Simulation summary

MACE-MPA-0 (machine-learned potential) predicts that BaCu2Ga2 (P4/nmm) has a ΔE_f of -0.24 eV/atom.
MVS predicts that Al3In3P2N3Sb (Pmm2) (+1% biaxial strain in the (100) plane) has a DOS near E_F (about ±0.4 eV) of 0.189 states/eV per atom.